Computed values

DFT-HSE06 gives a Si dangling bond (backed by three O) near the interface of SiO2 on Si(001) (model 2) (2.6 Å into the amorphous SiO2 from interface 1, total charge 0, reaction: Si-F + H2O → Si-OH + HF) (remark: one path at one site in one model; not checked against measurements) an E(initial) w.r.t. isolated passivated site (q = 0) + gas-phase H₂O of -0.13 eV, a transition state (TS) energy with the non-interacting neutral passivated defect and H₂O gas molecule as the reference of 1.49 eV and a final-state energy relative to the isolated neutral passivated site and gas-phase H₂O of 0.65 eV. HISS predicts that a gallium dangling bond back-bonded to three nitrogen atoms near the interface of SiO₂ on polar GaN faces (0.7 Å into the GaN from interface 1, the Ga face, (0001), of GaN against SiO2, total charge 0, reaction: among the atoms of Ga-H + H2O, a step that breaks Ga-H and O-H and forms Ga-O, Ga-H and H-H) (remark: one path at one site in one model; not checked against measurements) has an E(initial) w.r.t. isolated passivated site (q = 0) + gas-phase H₂O of -1.42 eV and a final-state energy relative to the isolated neutral passivated site and gas-phase H₂O of -0.33 eV.